Calculated properties

According to DFT (r2SCAN), an O atom (neighbours Zn at 1.96 Å (which has 4 O), Zn at 1.97 Å (4 O), Zn at 2.03 Å (3 O), Zn at 2.07 Å (4 O); 5.45 Å from the defect) at an O vacancy holding one H (charge 0; as H on metal; the missing O was bonded to 1 Ga and 2 Zn; nearest metals Ga at 1.6 Å, Zn at 2.1 Å, Zn at 2.9 Å, Zn at 3.1 Å and Zn at 3.5 Å) in amorphous oxide of Ga and Zn in the atomic ratio 1:5 (remark: not checked against measurements; a learned potential made the glass; this form is never the stable one in HSE06) has a ¹⁷O Fermi contact term of -50.4 MHz, a ¹⁷O hyperfine principal value (smallest in magnitude) of -41.5 MHz, an intermediate-magnitude principal value of the ¹⁷O hyperfine tensor of -41.7 MHz and an oxygen-17 principal hyperfine parameter A of largest magnitude of -67.8 MHz.
At the LAK on r²SCAN geometries level, an O atom (neighbours Ga at 1.81 Å (which has 4 O), Ga at 1.82 Å (3 O), In at 2.20 Å (6 O); 2.49 Å from the defect) at an O vacancy (charge +1; the missing O was bonded to 1 In and 2 Ga; nearest metals Ga at 1.8 Å, Ga at 1.9 Å, In at 2.7 Å, Zn at 3.4 Å and In at 3.5 Å) in amorphous multicomponent oxide with In, Ga and Zn cations in a mole ratio of 1:3:2 (remark: not checked against measurements; a learned potential made the glass; this form is never the stable one in HSE06) shows a ¹⁷O Fermi contact term of -43.5 MHz, a ¹⁷O hyperfine principal value (smallest in magnitude) of -32.4 MHz, an intermediate-magnitude principal value of the ¹⁷O hyperfine tensor of -32.6 MHz and an oxygen-17 principal hyperfine parameter A of largest magnitude of -65.5 MHz.
At the DFT (r2SCAN) level, an O atom (neighbours Ga at 1.89 Å (which has 4 O), Ga at 1.89 Å (4 O), Ga at 1.90 Å (4 O); 2.45 Å from the defect) at an O vacancy (charge +1; the missing O was bonded to 3 Ga; nearest metals Ga at 1.8 Å, Ga at 2.0 Å, Ga at 2.3 Å, Ga at 3.2 Å and Ga at 3.7 Å) in amorphous oxide of Ga and Zn in the atomic ratio 5:1 (remark: not checked against measurements; a learned potential made the glass; this form is never the stable one in HSE06) shows a ¹⁷O Fermi contact term of -81.0 MHz, a ¹⁷O hyperfine principal value (smallest in magnitude) of -71.0 MHz, an intermediate-magnitude principal value of the ¹⁷O hyperfine tensor of -72.0 MHz and an oxygen-17 principal hyperfine parameter A of largest magnitude of -101 MHz.
At the LAK on r²SCAN geometries level, an O atom (neighbours Ga at 1.85 Å (which has 3 O), Zn at 1.93 Å (4 O), In at 2.09 Å (6 O); 3.51 Å from the defect) at an O vacancy (charge +1; the missing O was bonded to 1 In, 1 Ga and 1 Zn; nearest metals Zn at 1.9 Å, Ga at 2.0 Å, In at 2.6 Å, Ga at 2.6 Å and In at 2.9 Å) in InGaZnO4 (amorphous) (remark: not checked against measurements; a learned potential made the glass; it may ionize in a larger cell; this form is never the stable one in HSE06) shows a ¹⁷O Fermi contact term of -27.0 MHz, a ¹⁷O hyperfine principal value (smallest in magnitude) of -16.2 MHz, an intermediate-magnitude principal value of the ¹⁷O hyperfine tensor of -16.7 MHz and an oxygen-17 principal hyperfine parameter A of largest magnitude of -48.0 MHz.
According to HSE06 on r²SCAN geometries, an O atom (neighbours Zn at 1.94 Å (which has 4 O), In at 2.14 Å (6 O), In at 2.23 Å (6 O), In at 2.38 Å (4 O); 2.79 Å from the defect) at an O vacancy (charge +1; the missing O was bonded to 3 In; nearest metals In at 1.8 Å, In at 2.3 Å, In at 3.4 Å, In at 3.6 Å and In at 3.7 Å) in amorphous oxide of In and Zn in the atomic ratio 2:1 (remark: not checked against measurements; a learned potential made the glass; it may ionize in a larger cell; this form is never the stable one in HSE06) has a ¹⁷O Fermi contact term of -64.5 MHz, a ¹⁷O hyperfine principal value (smallest in magnitude) of -55.6 MHz, an intermediate-magnitude principal value of the ¹⁷O hyperfine tensor of -55.8 MHz and an oxygen-17 principal hyperfine parameter A of largest magnitude of -82.0 MHz.
At the HSE06 on r²SCAN geometries level, an O atom (neighbours Ga at 1.86 Å (which has 4 O), Zn at 2.06 Å (4 O), In at 2.12 Å (3 O), In at 2.38 Å (6 O); 4.01 Å from the defect) at an O vacancy holding one H (charge 0; as H on metal; the missing O was bonded to 3 In; nearest metals In at 2.0 Å, In at 2.2 Å, In at 2.4 Å, Zn at 3.4 Å and Zn at 3.5 Å) in amorphous In-Ga-Zn oxide (In:Ga:Zn = 3:1:2) (remark: not checked against measurements; a learned potential made the glass; it may ionize in a larger cell; this form is never the stable one in HSE06) shows a ¹⁷O Fermi contact term of -116 MHz, a ¹⁷O hyperfine principal value (smallest in magnitude) of -105 MHz, an intermediate-magnitude principal value of the ¹⁷O hyperfine tensor of -105 MHz and an oxygen-17 principal hyperfine parameter A of largest magnitude of -138 MHz.
At the LAK on r²SCAN geometries level, an O atom (neighbours Zn at 1.86 Å (which has 3 O), Zn at 2.06 Å (5 O), Zn at 2.08 Å (4 O), Zn at 2.18 Å (4 O); 3.28 Å from the defect) at an O vacancy (charge +1; the missing O was bonded to 2 In and 2 Zn; nearest metals Zn at 2.0 Å, In at 2.1 Å, In at 2.3 Å, Zn at 2.5 Å and In at 3.2 Å) in amorphous multicomponent oxide with In, Ga and Zn cations in a mole ratio of 1:1:2 (remark: not checked against measurements; a learned potential made the glass; this form is never the stable one in HSE06) shows a ¹⁷O Fermi contact term of -27.1 MHz, a ¹⁷O hyperfine principal value (smallest in magnitude) of -19.9 MHz, an intermediate-magnitude principal value of the ¹⁷O hyperfine tensor of -20.1 MHz and an oxygen-17 principal hyperfine parameter A of largest magnitude of -41.2 MHz.
At the HSE06 on r²SCAN geometries level, an O atom (neighbours Ga at 1.89 Å (which has 3 O), Zn at 1.99 Å (4 O), Zn at 2.02 Å (4 O), Zn at 2.11 Å (4 O); 3.04 Å from the defect) at an O vacancy (charge +1; the missing O was bonded to 1 In, 1 Ga and 1 Zn; nearest metals Ga at 1.8 Å, Zn at 2.1 Å, In at 2.4 Å, Zn at 3.3 Å and Zn at 3.8 Å) in amorphous In-Ga-Zn oxide (In:Ga:Zn = 5:1:6) (remark: not checked against measurements; a learned potential made the glass; it may ionize in a larger cell; this form is never the stable one in HSE06) shows a ¹⁷O Fermi contact term of -72.1 MHz, a ¹⁷O hyperfine principal value (smallest in magnitude) of -60.2 MHz, an intermediate-magnitude principal value of the ¹⁷O hyperfine tensor of -60.7 MHz and an oxygen-17 principal hyperfine parameter A of largest magnitude of -95.3 MHz.
According to DFT (r2SCAN), an O atom (neighbours Zn at 1.92 Å (which has 4 O), Zn at 1.93 Å (5 O), Zn at 1.99 Å (4 O), Zn at 2.07 Å (4 O); 2.49 Å from the defect) at interstitial H (charge 0; as H on metal; nearest metals Zn at 1.7 Å, Zn at 2.4 Å, Ga at 2.6 Å, Zn at 2.9 Å and Ga at 3.0 Å) in amorphous oxide of Ga and Zn in the atomic ratio 1:1 (remark: a learned potential made the glass; this form is never the stable one in HSE06) has a ¹⁷O Fermi contact term of -44.0 MHz, a ¹⁷O hyperfine principal value (smallest in magnitude) of -21.9 MHz, an intermediate-magnitude principal value of the ¹⁷O hyperfine tensor of -22.0 MHz and an oxygen-17 principal hyperfine parameter A of largest magnitude of -87.9 MHz.
At the HSE06 on r²SCAN geometries level, an O atom (neighbours Ga at 1.89 Å (which has 4 O), In at 2.22 Å (4 O), In at 2.27 Å (5 O), In at 2.41 Å (5 O); 3.0 Å from the defect) at an O vacancy (charge +1; the missing O was bonded to 3 In; nearest metals In at 2.0 Å, In at 2.1 Å, In at 2.5 Å, Zn at 3.4 Å and Ga at 3.5 Å) in amorphous In-Ga-Zn oxide (In:Ga:Zn = 2:3:1) (remark: not checked against measurements; a learned potential made the glass; this form is never the stable one in HSE06) shows a ¹⁷O Fermi contact term of -101 MHz, a ¹⁷O hyperfine principal value (smallest in magnitude) of -87.0 MHz, an intermediate-magnitude principal value of the ¹⁷O hyperfine tensor of -87.0 MHz and an oxygen-17 principal hyperfine parameter A of largest magnitude of -129 MHz.
According to LAK on r²SCAN geometries, an O atom (neighbours Zn at 1.93 Å (which has 4 O), Zn at 1.94 Å (4 O), Zn at 1.97 Å (4 O), Zn at 1.98 Å (5 O); 2.41 Å from the defect) at interstitial H (charge 0; as H on metal; nearest metals Zn at 1.8 Å, Zn at 1.8 Å, In at 3.6 Å, In at 3.6 Å and Zn at 3.6 Å) in amorphous In-Zn oxide (In:Zn = 1:1) (remark: a learned potential made the glass; this form is never the stable one in HSE06) has a ¹⁷O Fermi contact term of -53.0 MHz, a ¹⁷O hyperfine principal value (smallest in magnitude) of -28.0 MHz, an intermediate-magnitude principal value of the ¹⁷O hyperfine tensor of -29.0 MHz and an oxygen-17 principal hyperfine parameter A of largest magnitude of -102 MHz.
At the LAK on r²SCAN geometries level, an O atom (neighbours Ga at 1.94 Å (which has 5 O), Ga at 2.00 Å (4 O), Zn at 2.02 Å (5 O), Zn at 2.06 Å (5 O); 2.85 Å from the defect) at an O vacancy (charge +1; the missing O was bonded to 3 Ga; nearest metals Ga at 1.8 Å, Ga at 2.0 Å, Ga at 2.2 Å, Ga at 3.1 Å and Zn at 3.1 Å) in amorphous multicomponent oxide with In, Ga and Zn cations in a mole ratio of 1:4:1 (remark: not checked against measurements; a learned potential made the glass; it may ionize in a larger cell; this form is never the stable one in HSE06) shows a ¹⁷O Fermi contact term of -111 MHz, a ¹⁷O hyperfine principal value (smallest in magnitude) of -103 MHz, an intermediate-magnitude principal value of the ¹⁷O hyperfine tensor of -103 MHz and an oxygen-17 principal hyperfine parameter A of largest magnitude of -127 MHz.